First-principles data

1. Fe₃NiPt₂ (C2/m): PBEsol min. optical phonon freq. at Γ (imag. as negative) 75.90 1/cm
2. Au₄Rh (I4/m): PET-OMat-S (machine-learned potential) min. optical phonon freq. at Γ (imag. as negative) 74.32 1/cm
3. InAlSe2 (R3m): PBEsol min. optical phonon freq. at Γ (imag. as negative) 43.12 1/cm
4. LaCu2P2 (P4/nmm): PET-MAD-S 1.6 (machine-learned potential) min. optical phonon freq. at Γ (imag. as negative) 53.37 1/cm
5. Pt₂Si₂TiZr (R3m): PET-MAD-S 1.6 (machine-learned potential) min. optical phonon freq. at Γ (imag. as negative) 82.04 1/cm
6. Nb₂RuTe₄ (C2/m): SevenNet-l3i5 (machine-learned potential) min. optical phonon freq. at Γ (imag. as negative) 47.31 1/cm
7. FrPbSb (C2/m): PET-MAD-S 1.6 (machine-learned potential) min. optical phonon freq. at Γ (imag. as negative) 27.24 1/cm
8. Ge₇Ta₁₀ (P3̄1m): PBEsol min. optical phonon freq. at Γ (imag. as negative) 79.38 1/cm
9. AsGe₃P₂ (C2/m): rVV10 min. optical phonon freq. at Γ (imag. as negative) 64.38 1/cm
10. SrNiH6 (R-3m): MACE-MPA-0+D3(BJ) (machine-learned potential) min. optical phonon freq. at Γ (imag. as negative) 95.88 1/cm
11. N₄Ta₃V (P6̄m2): SevenNet-0+D3(BJ) (machine-learned potential) min. optical phonon freq. at Γ (imag. as negative) 68.79 1/cm
12. Br₅ClCs₂Ti (I4mm): PBEsol min. optical phonon freq. at Γ (imag. as negative) 33.95 1/cm
13. Hf₂IrTa (P4/mmm): SevenNet-l3i5 (machine-learned potential) (remark: doubtful: it relaxed to a cell whose proportions differ from the given one's by over 8%) min. optical phonon freq. at Γ (imag. as negative) 84.72 1/cm
14. Li₂NbSe₄V (P6̄m2): SevenNet-0 (machine-learned potential) min. optical phonon freq. at Γ (imag. as negative) 34.18 1/cm
15. AsBiSr₃ (Pmmn): PBEsol min. optical phonon freq. at Γ (imag. as negative) 10.37 1/cm
16. Co₂Cu₂Ni (R3̄m): PBEsol min. optical phonon freq. at Γ (imag. as negative) 83.40 1/cm
17. MoPdTa₂ (P4/mmm): EAM (force field) min. optical phonon freq. at Γ (imag. as negative) 102.0 1/cm
18. ZrPdAg (P63/mmc): PBEsol min. optical phonon freq. at Γ (imag. as negative) -37.45 1/cm
19. Co₂Ni₃Pt₂ (R3m): EAM (force field) min. optical phonon freq. at Γ (imag. as negative) 37.42 1/cm
20. Ag₈MgSn₂ (C2/m): SevenNet-l3i5 (machine-learned potential) min. optical phonon freq. at Γ (imag. as negative) 49.20 1/cm
21. Cu₂Pd₅Sb (I4/mmm): PBEsol min. optical phonon freq. at Γ (imag. as negative) 104.9 1/cm
22. RuPdGa2 (P4/mmm): PET-MAD-S 1.6 (machine-learned potential) min. optical phonon freq. at Γ (imag. as negative) 99.64 1/cm
23. Rb2RuCl4Br2 (I4/mmm): PBEsol min. optical phonon freq. at Γ (imag. as negative) 31.16 1/cm
24. Li3ClI2 (Imm2): PET-OMat-S (machine-learned potential) min. optical phonon freq. at Γ (imag. as negative) 44.26 1/cm
25. PtY₃Zn₂ (P3̄m1): PBEsol min. optical phonon freq. at Γ (imag. as negative) 53.10 1/cm
26. Al₅CoCu₂Ni₂ (P4mm): PET-OMat-S (machine-learned potential) min. optical phonon freq. at Γ (imag. as negative) 86.60 1/cm
27. Au₈Mg₂Pd (C2/m): PBEsol min. optical phonon freq. at Γ (imag. as negative) 58.15 1/cm
28. ordered TlBr₀.₈I₀.₂ (C2/m): PET-OMat-S (machine-learned potential) min. optical phonon freq. at Γ (imag. as negative) 23.54 1/cm
29. Cd₂S₃TeZn₂ (R3m): Stillinger-Weber (force field) min. optical phonon freq. at Γ (imag. as negative) 48.90 1/cm
30. Co₂GaGe₂ (P3̄m1): LDA min. optical phonon freq. at Γ (imag. as negative) 139.0 1/cm
31. CoPdY₄ (C2/c): PBEsol min. optical phonon freq. at Γ (imag. as negative) 40.48 1/cm
32. BaSn₂Te₃ (P3̄m1): PET-OMat-S (machine-learned potential) min. optical phonon freq. at Γ (imag. as negative) 21.23 1/cm